Simulation summary

According to r²SCAN+rVV10 with HSE06 band edges, WSe2 on PtTe2 (remark: this method failed a lab check: barrier for holes) has a VBM of PtTe2 relative to WSe2 of 0.651 eV. According to r²SCAN+rVV10 with HSE06 band edges, a ZrSeS/ZrSe2 van der Waals heterostructure (remark: this method failed a lab check: barrier for holes) has a VBM of ZrSe2 relative to ZrSeS of 0.253 eV. At the r²SCAN+rVV10 with HSE06 band edges level, arsenene on MgAl2Se4 (remark: this method failed a lab check: barrier for holes) shows a VBM of MgAl2Se4 relative to arsenene of 0.319 eV. According to r²SCAN+rVV10 with HSE06 band edges, a SrFI/HgI2 van der Waals heterostructure (remark: this method failed a lab check: barrier for holes) has a VBM of HgI2 relative to SrFI of 0.738 eV.